Calculated properties

Q: What does r2SCAN+SOC give for cubic K₂NaRhF₆(110) [Fm3̄m] (11.8-Å-thick slab) (remark: doubtful: it includes the strain energy of another functional's geometry)?
A: The surface formation energy is 0.50 J m-2.

Task: estimate the r2SCAN result for a (10$\bar{1}$1)-oriented surface of rhombohedral Ti$_7$Ni$_6$ [No. 166] (film thickness 4.1 Å).
Answer: surface formation energy 2.48 J m-2